First-principles data

crystal & symmetry & method & bulk modulus B [GPa] \\
\hline
Ta$_4$Pt$_4$AlIn$_3$ & P$\bar{4}$3m & hybrid DFT (HSE06) & 182 \\
Ta$_8$NiPt$_3$ & P422 & DFT (r2SCAN) & 245 \\
Ba$_6$Zn$_2$HgIn$_3$ & Immm & MACE-MPA-0 (machine-learned potential) & 26 \\
LiAgHgSnS$_3$Te & P1 & PET-OMAD-S+D3(BJ) (machine-learned potential) & 44 \\
Ta$_6$V$_2$Pd & Immm & PET-OMat-S (machine-learned potential) & 187 \\
Y$_3$GeTe$_2$ & P$\bar{3}$m1 & PET-OMAD-S (machine-learned potential) & 64 \\
LaAg$_8$Zn$_4$ & I4/mmm & DFT (PBEsol) & 103 \\
Ni$_3$CuAl$_2$ & P4/mmm & DFT (PBEsol) & 181 \\
NiAu8 & I4/mmm & MACE-MPA-0 (machine-learned potential) & 139 \\
RbAgO$_2$ & Pmmm & DFT (PBEsol) & 48 \\
Ti$_2$MnCo$_6$As$_6$ & R$\bar{3}$ & SevenNet-l3i5 (machine-learned potential) & 101 \\
Sc2Te3 & R-3c & PET-OMat-S (machine-learned potential) & 49 \\